Simulation summary

At the HISS level, a vacant O site near the boundary between HfO$_2$/SiO$_2$ and a Si$_{0.75}$Ge$_{0.25}$(001) layer constrained to the in-plane Si lattice constant (1.3 Å deep in a-SiO$_2$ from interface 1 (top (001) surface of Si$_{0.75}$Ge$_{0.25}$), 2-fold Si-coordinated site) (remark: one site in one model; not converged with the cell's size; the same calculation in HSE06 missed its lab check) shows an effective correlation energy U (charge +1) of -1.20 eV. According to r2SCAN meta-GGA, W$_{Al}$ in ScAl (space group #221) (Δμ$_i$ ≤ 0 and vacancy E$_f$ ≥ 0 as the only bounds on the rich limits, no limits from other compounds) (remark: not checked against measurements) has a solution energy (Sc-rich, W from bulk W) of -0.43 eV and a solution energy (Al-rich, W from bulk W) of 0.55 eV. According to r2SCAN+rVV10, the ligand transfer F* + AlCl(CH3)2 → CH3* + AlFCl(CH3), which hands CH3 to a top Hf atom (originally bonded to 5 F and 1 O) on am-HfO$_2$ with 6.7 F per nm² of surface (cell area 1.19 nm²) (remark: not checked against measurements; one patch of a glass that a learned potential made; the surface is metastable, as it has a lower form) has an energy of the most strongly bound state found (relative to the separated reactants) of -2.20 eV and a reaction energy (from the most strongly bound state found to the separated products) of 2.53 eV. At the optB88-vdW//rev-vdW-DF2 level, AlClI$_3$(ads) → AlI$_3$(ads) + Cl(ads) on Al-terminated NiAl(100) (remark: this method puts whole depositions too far uphill; an adsorbate has partly split) shows a reaction energy (each species adsorbed separately) of 0.07 eV. At the DFT-LDA level, m-phase HfO$_2$ (P21/c) containing calcium at 3.12% and tungsten at 3.12% of all cations (cell and ions relaxed to zero stress, single Hf$_{30}$CaWO$_{64}$ SQS cell) (remark: not checked against measurements) shows a mean optical permittivity of 5.06. According to transition-state theory with Eckart tunneling on ωB97M-V//ωB97X-D3(BJ), the gas-phase reaction V(N(CH$_3$)$_2$)4 + H → V(CH$_3$NCH$_2$)(N(CH$_3$)$_2$)3 + H$_2$ (remark: not checked against measurements) has a log10 of the rate constant in cm³ molecule⁻¹ s⁻¹ (100 °C, high-pressure limit) of -11.7, a log10 of the rate constant in cm³ molecule⁻¹ s⁻¹ (200 °C, high-pressure limit) of -11.4, a log10 of the rate constant in cm³ molecule⁻¹ s⁻¹ (300 °C, high-pressure limit) of -11.1 and a log10 of the rate constant in cm³ molecule⁻¹ s⁻¹ (400 °C, high-pressure limit) of -10.9. According to DFT (PBEsol), Nb$_{Ta}$ in rock-salt tantalum carbide (remark: not checked against measurements) has an isotropic principal value of the elastic dipole (positive if it expands the crystal) of 0.4 eV. According to transition-state theory on HSE06-D3(BJ)//r2SCAN+rVV10 with a ωB97M-V cluster correction, the etch step (*N)SiF3 + HF(g) + HF(g) → *NH + HF(g) + SiF4(g) (HF breaking the last Si-N back bond, with a second HF as the proton's relay; once the site has reacted with 2 HF) on F/NH-terminated β-Si$_3$N$_4$(0001) (6.0 F/nm², 6.0 NH/nm²) (in-plane cell area of 1.50 nm²) (remark: r2SCAN+rVV10 missed its lab check on barriers) has a log10 of the rate constant of crossing the barrier in s⁻¹ (from the adsorbed state, 25 °C) of -11.4, a log10 of the rate constant of crossing the barrier in s⁻¹ (from the adsorbed state, 250 °C) of -2.0 and a log10 of the rate constant of crossing the barrier in s⁻¹ (from the adsorbed state, 600 °C) of 3.0.